First-principles data

rev-vdW-DF2//r2SCAN+rVV10 run on OH-terminated α-cristobalite SiO2(101), 4.9 single SiOH/nm², reaction O-H* + MnCp2 → O-Mn(C5H5)* + CpH (first ligand exchange), A = 1.63 nm² per surface cell (remark: r2SCAN+rVV10 missed its lab check on barriers; a spin crossing wasn't calculated) finished: activation barrier relative to the adsorbed state = 1.49 eV, transition-state energy relative to the separated reactants = -0.31 eV, reverse barrier height with respect to the products in their adsorbed state = 0.61 eV, overall activation energy, largest rise from any state to a later one, with desorption included = 1.49 eV
r2SCAN run on unsaturated bond on a Ga atom bonded to three As atoms, close to the interface of Al2O3 on In0.5Ga0.5As(110), 0.8 Å into the In0.5Ga0.5As from interface 2, the lower (110) face of In0.5Ga0.5As against Al2O3, total charge +1, reaction: Ga-H + H in a bond of the channel → bare Ga + H2 (remark: one path at one site in one model; the bonds that change differ from those named; only H's modes are counted; not checked against measurements) finished: zero-point energy of the transition state minus that of the reactant state, with hydrogen = -0.106 eV, ZPE correction to the forward barrier (D) = -0.075 eV, ZPE(transition state) − ZPE(final state) for hydrogen = -0.085 eV, zero-point energy correction to the reverse barrier for deuterium = -0.060 eV, zero-point energy of the products minus that of the reactants, with hydrogen = -0.021 eV, ZPE correction to ΔE_rxn with D in place of H = -0.015 eV
HSE06 run on zinc-blende GaAs, interstitial Rh (Rh(i)), overall spin moment 1 μB when the defect charge is 0, 0 μB when it is -1 finished: (0/−) defect level above the top of the valence band = 1.03 eV, (0/−) defect level below the bottom of the conduction band = 0.33 eV
r2SCAN run on amorphous In-Ga-Zn oxide (In:Ga:Zn = 3:1:2), hydroxyl's O at interstitial H (charge -1; with two electrons trapped on metals) (remark: such values missed their lab check; a learned potential made the glass; most sites may ionize in a larger cell; some sites aren't minima in HSE06; some sites include a lasting rearrangement of the glass; most sites are probably less stable than at charge +1) finished: 28-site mean of the magnitude of C_Q = eQV_zz/h for O-17 = 5.68 MHz, smallest magnitude of C_Q = e²qQ/h for ¹⁷O among 28 sites = 3.00 MHz, maximum magnitude of the ¹⁷O quadrupolar coupling constant C_Q over 28 sites = 7.74 MHz, 1σ dispersion in the magnitude of C_Q (e²qQ/h) for ¹⁷O over 28 sites = 0.98 MHz, mean magnitude of the ¹⁷O quadrupolar coupling constant C_Q over the 8 sites coordinated by 2 In and 1 Zn = 5.72 MHz, mean magnitude of the ¹⁷O quadrupolar coupling constant C_Q over the 5 sites coordinated by 1 In and 1 Ga = 6.75 MHz
r2SCAN+rVV10//rev-vdW-DF2 run on reaction Rh(acac)(cod)* → Rh(acac)* + cod* on Rh(111) precovered with 7.6 O per nm², 1.57 nm² cell, acac: acetylacetonate, cod: 1,5-cyclooctadiene (remark: the same calculation in rev-vdW-DF2 missed its lab check on clean surfaces' barriers; the layer has a lower arrangement that the search missed; the layer rearranges into a higher form than its reference, and a lower one may exist; the search may have missed a lower arrangement of the layer; only an estimate, as no saddle converged; the slab's lower magnetic state isn't used) finished: transition-state level on the energy profile, with the gas-phase reactant as zero = -0.78 eV
ωB97M-V//ωB97X-D3(BJ) run on the gas-phase ligand exchange Mo(CH2CHCH2)Cp(CO)2 + TiCl4 → MoCpCl(CO)2 + Ti(CH2CHCH2)Cl3 finished: Eckart transmission coefficient for the highest-energy transition state at 100 °C = 1, Eckart transmission coefficient for the highest-energy transition state at 200 °C = 1, Eckart transmission coefficient for the highest-energy transition state at 300 °C = 1, Eckart transmission coefficient for the highest-energy transition state at 400 °C = 1
r2SCAN run on hexagonal TaN in No. 187, vacancy-mediated migration of Be, replacing tantalum, with a tantalum-site vacancy as its partner (remark: not checked against measurements; a structure wasn't relaxed in its final electronic state; activation energies built on it missed their lab check) finished: diffusion barrier along [001] = 3.16 eV, upper bound on the migration barrier for three-dimensional diffusion = 3.38 eV, highest transition-state energy among the impurity hops, referenced to the ground-state impurity–vacancy complex = 3.16 eV
r2SCAN+rVV10 run on mono-H-terminated Si(111), one H per top-layer Si, etch step (*Si)2SiI2 + I(g) → (*Si)SiI3 + *Si• (I• breaking the Si-Si back bond; once the site has reacted with 1 HI), surface area of 1.15 nm² per cell (remark: the path was followed in a higher electronic state; without the halogen atom's spin-orbit coupling) finished: change in zero-point energy from the separated reactants to the product = 0.00 eV
HSE06 at r2SCAN's lattice run on baddeleyite (ZrO2), F replacing O complexed with Si replacing Zr (FO–SiZr), charge +1, at a 3-fold site of O, C1 symmetry, atom: the defect's Si, with 5 O as neighbours finished: Einstein wavenumber ν̃_E in the stiffest direction with the remaining atoms held fixed = 541 cm^-1
HSE06 (partly with r2SCAN force constants) + T-matrix and Boltzmann transport run on rhombohedral ZnInGaO4 in No. 160, Pb replacing In (PbIn), ordered host, defect charge +1, defect density 1E20/cm³, carrier scattering of phonons omitted, direction-averaged (remark: the same calculation in r2SCAN missed its lab check on dopants that give free carriers; the defect's scattering is probably a little low; the real, disordered material conducts heat much less well; probably a little high, from the phonon mesh) finished: lattice thermal conductivity reduction at 300 K = 12 %, 1/κ_defective − 1/κ_pristine at 300 K = 5.7 m K/kW
r2SCAN-D4//ωB97X-D3(BJ) run on intermediate of the gas-phase ligand exchange NiH(tmeda)Cl + BH3 → NiH2(tmeda) + BH2Cl, triplet, with both the old and the new bonds; tmeda: tetramethylethylenediamine (remark: not checked against measurements; a ground state's spin is unsure) finished: enthalpy minus the summed enthalpies of the isolated reactants, all at 298 K = -101.4 kJ/mol
transition-state theory on RPBE//r2SCAN+rVV10 run on bare InP(110) facet, reaction H2 → H* + H* (dissociative adsorption), A = 1.47 nm² per surface cell (remark: r2SCAN+rVV10 missed its lab check on barriers) finished: log10 of the number of barrier crossings per second per free site from the gas at 1 Torr, 100 °C = -16.7, log10 of the number of barrier crossings per second per free site from the gas at 1 Torr, 200 °C = -12.3, log10 of the number of barrier crossings per second per free site from the gas at 1 Torr, 300 °C = -9.5, log10 of the number of barrier crossings per second per free site from the gas at 1 Torr, 400 °C = -7.4
optB88-vdW//rev-vdW-DF2 run on Si2Cl6 adsorbed on Co/Si-terminated CoSi(100) precovered with 0.6 iPr-dad per nm², 1.56 nm² cell, iPr-dad: 1,4-diisopropyl-1,4-diazabutadiene (remark: the same calculation in rev-vdW-DF2 missed its lab check on clean surfaces; an adsorbed state may be short-lived; the clean surface's cell may differ in width) finished: adsorption energy penalty vs. the clean surface (positive = weaker binding) = -0.03 eV
r2SCAN run on a-GaZnO (Ga:Zn = 1:1), O atom (bonded to 1 Ga and 2 Zn; 2.69 Å from the defect) at an O vacancy holding two H (charge 0; as two H on metals; the missing O was bonded to 2 Ga and 1 Zn; nearest metals Ga at 1.7 Å, Ga at 2.0 Å, Zn at 2.4 Å, Zn at 3.0 Å and Zn at 3.3 Å) (remark: such values missed their lab check; a learned potential made the glass) finished: C_Q(¹⁷O) = 5.28 MHz, quadrupolar asymmetry = 0.35
RPBE on rescaled r2SCAN geometries run on Nb4N3 in I4/mmm, O trapped at a vacancy of Nb, the lowest of the inequivalent Nb sites (remark: not checked against measurements; the lowest interstitial has a host atom off its site, which may take a high barrier to reach; in the undisturbed crystal it would dissolve less, bind to vacancies more strongly and perhaps move faster) finished: log₁₀(N_vac/N_host) for a trapped O fraction of 0.5 at T = 100 °C = -18.0, log₁₀(N_vac/N_host) for a trapped O fraction of 0.5 at T = 400 °C = -9.9, log₁₀(N_vac/N_host) for a trapped O fraction of 0.5 at T = 800 °C = -6.2
r2SCAN run on amorphous Ga-Zn oxide (Ga:Zn = 5:1), O atom (bonded to 3 Ga; to 3 Ga and 1 Zn without the defect; 3.82 Å from the defect) at interstitial H (charge +1; as a hydroxyl; nearest metals Ga at 2.3 Å, Zn at 2.4 Å, Zn at 2.8 Å, Ga at 3.0 Å and Ga at 3.3 Å) (remark: such values missed their lab check; a learned potential made the glass) finished: C_Q(¹⁷O) = 4.50 MHz, quadrupolar asymmetry = 0.13